Q: What does PET-MAD-S 1.6 (machine-learned potential) give for substitutional zinc on the indium site (next to 4 As) in orthorhombic Ga2In3As2Sb3 (space group F222) (1 in every 9 substituted)?
A: The energy of substitution is 0.38 eV.

Task: estimate the HSE06+D3(BJ) result for a 2D slab of monoclinic Sb6Se4Te5 (space group C2/m) (1-layer-thick film).
Answer: calculated energy band gap 0.70 eV

Task: estimate the HISS result for the (100) surface of Cs2RbMnO4 (space group Imm2) (6.3 Å film).
Answer: calculated energy band gap 3.50 eV

Q: What does DFT-PBEsol give for tetragonal Ag3Ba2Se2S2 (space group I4/mmm)?
A: The B0 is 49 GPa.

Q: What does MS0 give for P substituting for S (site 1 of 2) in Rh2S3 (space group Pbcn) (1 in 24) (remark: doubtful: it includes the strain energy of another functional's geometry)?
A: The energy of substitution is 0.83 eV.

Task: estimate the DFT-r2SCAN result for substitutional silver on the calcium site (next to 5 Br and 1 Cl) in monoclinic Ca2Br3Cl (space group Pm) (1 in every 8 substituted).
Answer: total spin magnetic moment of the cell 0.997 μB and maximum spin magnetic moment on a single atom 0.323 μB

Q: What does DFT-r2SCAN give for MgTi2O4 (space group Cmcm) (remark: doubtful: the average over energy may be far from the value at the Fermi level itself, and can even change the other way)?
A: The DOS within ~0.4 eV of EF is 0.423 states/eV per atom.

Q: What does DFT-PBEsol give for the (100) surface of tetragonal cobalt platinum silicide Co2PtSi2 (space group P4/mbm) (slab thickness = 13.2 Å) (remark: doubtful: a missing or small moment may come from starting with too little spin, or none)?
A: The DOS within ~0.2 eV of EF is 0.745 states/eV per atom.